baddeleyite-type TiO2, (010) surface, outermost layer a half layer of O, subsurface O / r2SCAN meta-GGA / outward relaxation of surface O atoms relative to the slab center -0.14 Å
body-centered tetragonal In, (001) surface, outermost layer In, subsurface In / r2SCAN meta-GGA / outward relaxation of surface In atoms relative to the slab center -0.17 Å
hexagonal ZrP, (10-11) surface, outermost layer a half layer of P, subsurface P and Zr / r2SCAN meta-GGA / outward relaxation of surface P atoms relative to the slab center 0.03 Å
Pt2GaSn (P21/m), (011) surface, ending in Sn over Pt / r2SCAN meta-GGA / outward relaxation of surface Sn atoms relative to the slab center 0.02 Å
Ca3Cu2Zn2As4 (P-3m1, trigonal), (01-13) surface, outermost layer Zn, subsurface As / r2SCAN meta-GGA / outward relaxation of surface Zn atoms relative to the slab center -0.51 Å
η-Fe5Si3, (0001) surface, outermost layer a half layer of Fe, subsurface Fe3Si3 / r2SCAN meta-GGA / outward relaxation of surface Fe atoms relative to the slab center -0.06 Å
TmNiGa4 (Cmcm, orthorhombic), (100) surface, outermost layer TmNiGa4, subsurface TmNiGa4 / r2SCAN meta-GGA / outward relaxation of surface Tm atoms relative to the slab center -0.06 Å / outward relaxation of surface Ni atoms relative to the slab center -0.08 Å
SnSbSe3 (P21/m), (101) surface, ending in SnSe over Se / r²SCAN+rVV10 / outward relaxation of surface Se atoms relative to the slab center -0.11 Å / outward relaxation of surface Sn atoms relative to the slab center 0.13 Å